DFT results

formula	system	functional	remark	result
addition channel of the gas-phase VOCl3 + SiH4 reaction leading to VH(SiH3O)Cl3	-	PBE0-D3(BJ)//ωB97X-D3(BJ)	not checked against measurements	298 K reaction enthalpy 7.7 kJ mol⁻¹
metathesis reaction Si(OCH3)4 + BH3 → SiH(OCH3)3 + BH2OCH3 in the gas phase	-	PW6B95-D3(BJ)//ωB97X-D3(BJ)	not checked against measurements	298 K reaction enthalpy -40.3 kJ mol⁻¹
gas-phase reaction WO2F → WOF + O	-	CCSD(T)//PBE0-D3(BJ)	not checked against measurements	ΔH_298K of reaction 685.2 kJ mol⁻¹
SiH2I2 + HCl → SiH2ClI + HI (gas-phase protonolysis)	-	CCSD(T)//ωB97X-D3(BJ)	-	298 K reaction enthalpy -11.5 kJ mol⁻¹
the gas-phase reaction MoBr4 + H2 → MoHBr3 + HBr	-	r2SCAN-D4//PBE0-D3(BJ)	not checked against measurements	ΔH_298K for the reaction 120.5 kJ mol⁻¹
gas-phase reaction YMe3 + NH3 → YMe2(NH2) + CH4	-	ωB97M-V//PBE0-D3(BJ)	not checked against measurements	ΔH_298K for the reaction -125.9 kJ mol⁻¹; free energy change ΔG for the reaction at 298 K, 1 bar -125 kJ mol⁻¹; free energy change ΔG for the reaction at 500 K, 1 bar -124 kJ mol⁻¹; free energy change ΔG for the reaction at 700 K, 1 bar -124 kJ mol⁻¹
gas-phase reaction P(NEtMe)3 + NH3 → P(NH2)(NEtMe)2 + HNEtMe	-	CCSD(T)//PBE0-D3(BJ)	not checked against measurements	ΔH_298K for the reaction 10.1 kJ mol⁻¹
the gas-phase reaction Ga(tBu)Cl2 → GaHCl2 + Me2C=CH2	-	PBE0-D3(BJ)	not checked against measurements	ΔH_298K for the reaction 109.4 kJ mol⁻¹; entropy change of the reaction at 298 K and 1 bar 161 J/(mol K)
gas-phase reaction Al(N(CH3)2)2(MeCp) → AlH(N(CH3)2)2 + cyclo[C(CH2)CHCHCHCH]	-	ωB97M(2)//PBE0-D3(BJ)	not checked against measurements	ΔH_298K of reaction 169.1 kJ mol⁻¹
the gas-phase reaction HfI4 + Si(OH)2(OSiH3)2 → Hf(OSi(OH)(OSiH3)2)I3 + HI	second reactant: a molecular model of a geminal silanol; surface modeled: silica	PBE0-D3(BJ)//ωB97X-D3(BJ)	not checked against measurements; the new group bends back onto the metal, which a surface may not allow	298 K reaction enthalpy -22.8 kJ mol⁻¹
the gas-phase oxidative addition Ru(chd)(CO)2 + SiH4 → RuH(SiH3)(chd)(CO)2	chd: 1,3-cyclohexadiene	ωB97M-V//ωB97X-D3(BJ)	this method missed its lab check on transition metals' reaction enthalpies; the bond is only partly broken in the product	298 K reaction enthalpy -110.9 kJ mol⁻¹; reaction Gibbs energy Δ_rG at 100 °C and 1 bar -53.3 kJ mol⁻¹; reaction Gibbs energy Δ_rG at 200 °C and 1 bar -37.8 kJ mol⁻¹; reaction Gibbs energy Δ_rG at 300 °C and 1 bar -22.5 kJ mol⁻¹; reaction Gibbs energy Δ_rG at 400 °C and 1 bar -7.3 kJ mol⁻¹
the gas-phase reaction SnCl4 + H2S → SnCl3(SH) + HCl	-	PBE0-D3(BJ)	not checked against measurements	ΔH_298K for the reaction 14.0 kJ mol⁻¹; entropy change of the reaction at 298 K and 1 bar 18 J/(mol K)
gas-phase reaction NbH5 + NH3 → NbH4(NH2) + H2	-	r2SCAN-D4//PBE0-D3(BJ)	not checked against measurements	ΔH_298K for the reaction -148.9 kJ mol⁻¹
the gas-phase reaction Mo(O)HCl2 → MoOCl + HCl	-	PBE0-D3(BJ)	not checked against measurements	ΔH_298K for the reaction 242.7 kJ mol⁻¹; entropy change of the reaction at 298 K and 1 bar 146 J/(mol K)
gas-phase reaction ZnH(NiPr2) → Zn + HNiPr2	-	r2SCAN-D4//PBE0-D3(BJ)	not checked against measurements	ΔH_298K for the reaction 26.0 kJ mol⁻¹
the gas-phase ligand exchange TiBr4 + BCl3 → TiBr3Cl + BBrCl2	-	r2SCAN-D4//ωB97X-D3(BJ)	not checked against measurements	298 K reaction enthalpy 11.8 kJ mol⁻¹
gas-phase reaction Al(dmap)(CH3)2 → Al(dmap)(CH3) + CH3	dmap: 1-dimethylamino-2-propoxide	rev-vdW-DF2//PBE0-D3(BJ)	not checked against measurements	ΔH_298K of reaction 342.5 kJ mol⁻¹
gas-phase reaction Si(nPr)Cl3 + H2O → Si(nPr)Cl2(OH) + HCl	-	ωB97M-V//PBE0-D3(BJ)	-	ΔH_298K for the reaction -15.7 kJ mol⁻¹; free energy change ΔG for the reaction at 298 K, 1 bar -15 kJ mol⁻¹; free energy change ΔG for the reaction at 500 K, 1 bar -14 kJ mol⁻¹; free energy change ΔG for the reaction at 700 K, 1 bar -14 kJ mol⁻¹
the gas-phase reaction AsH2(iPr) → AsH + C3H8	-	ωB97M-V//PBE0-D3(BJ)	not checked against measurements	ΔH_298K for the reaction 122.0 kJ mol⁻¹; free energy change ΔG for the reaction at 298 K, 1 bar 80 kJ mol⁻¹; free energy change ΔG for the reaction at 500 K, 1 bar 52 kJ mol⁻¹; free energy change ΔG for the reaction at 700 K, 1 bar 25 kJ mol⁻¹
gas-phase reaction AlMe2Cl + NH3 → AlMeCl(NH2) + CH4	-	CCSD(T)//PBE0-D3(BJ)	not checked against measurements	ΔH_298K for the reaction -98.1 kJ mol⁻¹
gas-phase reaction MoBr4 + SiH4 → MoHBr3 + SiH3Br	-	PBE0-D3(BJ)	not checked against measurements	ΔH_298K for the reaction 38.8 kJ mol⁻¹; entropy change of the reaction at 298 K and 1 bar 35 J/(mol K)
gas-phase reaction SiH2Me2 + H2O → SiHMe2(OH) + H2	-	ωB97M(2)//PBE0-D3(BJ)	-	ΔH_298K for the reaction -85.8 kJ mol⁻¹
gas-phase reaction In(NMe2)3 + NH3 → In(NH2)(NMe2)2 + HNMe2	-	ωB97M-V//PBE0-D3(BJ)	not checked against measurements	ΔH_298K for the reaction -6.3 kJ mol⁻¹; free energy change ΔG for the reaction at 298 K, 1 bar -20 kJ mol⁻¹; free energy change ΔG for the reaction at 500 K, 1 bar -30 kJ mol⁻¹; free energy change ΔG for the reaction at 700 K, 1 bar -41 kJ mol⁻¹
the gas-phase reaction WOCl → WCl + O	-	ωB97M(2)//PBE0-D3(BJ)	not checked against measurements	ΔH_298K of reaction 749.2 kJ mol⁻¹
the gas-phase protolysis AlH(CH3)2 + CH3OH → AlH(CH3O)(CH3) + CH4	-	PW6B95-D3(BJ)//ωB97X-D3(BJ)	-	298 K reaction enthalpy -147.4 kJ mol⁻¹
the gas-phase reaction AlMe2Cl + HF → AlMeFCl + CH4	-	CCSD(T)//PBE0-D3(BJ)	-	ΔH_298K for the reaction -184.1 kJ mol⁻¹
abstraction reaction MoF6 + H → MoF5 + HF in the gas phase	-	ωB97M-V//ωB97X-D3(BJ)	this method missed its lab check on transition metals' reaction enthalpies	298 K reaction enthalpy -217.0 kJ mol⁻¹; reaction Gibbs energy Δ_rG at 100 °C and 1 bar -243.9 kJ mol⁻¹; reaction Gibbs energy Δ_rG at 200 °C and 1 bar -250.5 kJ mol⁻¹; reaction Gibbs energy Δ_rG at 300 °C and 1 bar -256.9 kJ mol⁻¹; reaction Gibbs energy Δ_rG at 400 °C and 1 bar -262.9 kJ mol⁻¹
gas-phase reaction Ga(OEt)3 + HF → GaF(OEt)2 + EtOH	-	CCSD(T)//PBE0-D3(BJ)	not checked against measurements	ΔH_298K for the reaction -16.8 kJ mol⁻¹
addition channel of the gas-phase MoOF4 + SiH2Cl2 reaction leading to Mo(SiH2ClO)ClF4	-	CCSD(T)//ωB97X-D3(BJ)	not checked against measurements	298 K reaction enthalpy 48.1 kJ mol⁻¹
gas-phase reaction HN(CH3)2 + cyclo[NHSiH2NHSiH2] → CH3N(CH3)SiH2NHSiH2NH2	second reactant: a molecular model of a silazane ring of two Si; surface modeled: silicon nitride	ωB97M-V//ωB97X-D3(BJ)	not checked against measurements; a structure keeps a stray imaginary mode	298 K reaction enthalpy -95.5 kJ mol⁻¹; reaction Gibbs energy Δ_rG at 100 °C and 1 bar -43.9 kJ mol⁻¹; reaction Gibbs energy Δ_rG at 200 °C and 1 bar -29.2 kJ mol⁻¹; reaction Gibbs energy Δ_rG at 300 °C and 1 bar -14.6 kJ mol⁻¹; reaction Gibbs energy Δ_rG at 400 °C and 1 bar -0.1 kJ mol⁻¹
gas-phase reaction Sc(MeCp)3 → Sc(MeCp)2 + MeCp	-	r2SCAN+rVV10//PBE0-D3(BJ)	not checked against measurements	ΔH_298K of reaction 284.9 kJ mol⁻¹
gas-phase reaction Al(acac)Cl2 → Al(CH3C(O)CHC(CH2)O)Cl + HCl	acac: acetylacetonate	r2SCAN-D4//PBE0-D3(BJ)	not checked against measurements	ΔH_298K of reaction 307.2 kJ mol⁻¹